Simulation summary

cubic Sc2O3 [Ia-3], interstitial Ru; r2SCAN with HSE06 band edges (remark: a lower state may be missing; less sure for a partly filled d or f shell; the host's gap may be too narrow); (1+/2+) level relative to the valence band maximum: 3.91 eV; (1+/2+) level's depth below the conduction band minimum: 1.78 eV; (0/1+) level relative to the valence band maximum: 4.40 eV; (0/1+) level's depth below the conduction band minimum: 1.30 eV
BiSbTe3 [No. 10], Te-site Br (Br_Te), ordered alloy, 1e Wyckoff site, mixed Sb2Bi4 coordination shell, average bond length 3.23 Å; DD-RSH-CAM + a hydrogenic model with r2SCAN's band mass (remark: an unsure finite-size correction; spin-orbit coupling matters here, and is left out; this method missed its lab check); (0/1+) level relative to the valence band maximum: 0.47 eV; (0/1+) level's depth below the conduction band minimum: 0.00 eV
Mg3CdTe4 [No. 215], Mg-site B (B_Mg), alloy with ordered site occupancies; hybrid DFT (HSE06) (remark: spin-orbit coupling matters here, and is left out; the host's gap may be too narrow; this method missed its lab check); (1-/1+) level relative to the valence band maximum: 2.37 eV; (1-/1+) level's depth below the conduction band minimum: 0.38 eV
Ga7AlAs8 [F-43m], interstitial F, an ordered alloy; DD-RSH-CAM (remark: a lower state may be missing; spin-orbit coupling matters here, and is left out; this method missed its lab check); (1-/1+) level relative to the valence band maximum: 0.19 eV; (1-/1+) level's depth below the conduction band minimum: 1.52 eV
ZnO (zinc monoxide), vacancy-Ag pair (V_Zn–Ag_Zn), ground-state configuration in each charge state; HSEsol (remark: not checked against measurements); (2-/1-) level relative to the valence band maximum: 1.27 eV; pressure coefficient of ε(-1/-2) − EV: 25 meV/GPa; pressure dependence of the (-1/-2) level depth below EC, d(EC − ET)/dP: -10 meV/GPa
hexagonal La2O3 [P-3m1], Cr on La's site, net spin 0 μB at charge +3 and 1 μB at charge +2; HISS (remark: this method missed its lab check); (2+/3+) level relative to the valence band maximum: 0.92 eV; (2+/3+) level's depth below the conduction band minimum: 4.98 eV
beta-trisilicon tetranitride, H-Ti pair (H_i–Ti_Si), total magnetic moment 1 μB for q = 0 and 0 μB for q = -1, metastable configuration at q = -1; DD-r2SCAN (remark: a lower electronic state was found); (1-/0) level relative to the valence band maximum: 5.67 eV; (1-/0) level's depth below the conduction band minimum: 1.28 eV
Si (elemental silicon), F-Pt pair (F_i–Pt_Si), total magnetic moment 0 μB for q = +1 and 1 μB for q = 0, metastable configuration at q = 0; hybrid DFT (HSE06) (remark: it has rearranged away from the named sites); (0/1+) level relative to the valence band maximum: 0.87 eV; (0/1+) level's depth below the conduction band minimum: 0.27 eV
4H-SiC [P63mc], F on C's site next to Ge on Si's site, in its lowest form at each charge; DFT (r2SCAN) (remark: its two charges lie on unlike sites or axes; not checked against measurements); (1+/3+) level relative to the valence band maximum: 0.46 eV; pressure coefficient of ε(+3/+1) − EV: -2 meV/GPa; pressure dependence of the (+3/+1) level depth below EC, d(EC − ET)/dP: 4 meV/GPa
HfZrO4 (hafnium zirconate) [No. 4], Hf-site Pt (Pt_Hf), alloy with ordered site occupancies; G0W0 from r2SCAN + r2SCAN relaxation energies (remark: spin-orbit coupling matters here, and is left out; less sure for a partly filled d or f shell; the host's gap may be too narrow; not converged with the cell's size; not checked against measurements); (1-/0) level relative to the valence band maximum: 2.83 eV; (2-/1-) level relative to the valence band maximum: 3.07 eV; (4-/2-) level relative to the valence band maximum: 4.10 eV
zircon-type hafnium(IV) silicate, N-La pair (N_O–La_Hf), ground-state configuration in each charge state; DD-r2SCAN (remark: the pair may not be bound; not checked against measurements); (2-/1-) level relative to the valence band maximum: 3.97 eV; pressure coefficient of ε(-1/-2) − EV: 9 meV/GPa; pressure dependence of the (-1/-2) level depth below EC, d(EC − ET)/dP: 15 meV/GPa
Al7BN8 [Cm], Bi on Al's site, an ordered alloy, on the 4b site with 4 N neighbours at a mean 1.88 Å; DD-RSH-CAM (remark: spin-orbit coupling matters here, and is left out; a charge may not be stable; the carriers may be the host's own); (2-/1-) level relative to the valence band maximum: 5.18 eV; (2-/1-) level's depth below the conduction band minimum: 0.71 eV